Simulation summary

Compound & Case & Functional & Shortest bond from adsorbate N to surface Cu [Å] \\
\hline
MeNCH2 adsorbed on bare Cu(111) & coverage 1.14 per nm², intact & rev-vdW-DF2 & 2.07 \\